DFT results

[rev-vdW-DF2] indium aluminum arsenide (InAl2As3) [#31], (100) surface, film thickness 4.1 Å (remark: doubtful: it includes the strain energy of another functional's geometry): specific surface energy = 0.65 J/m^2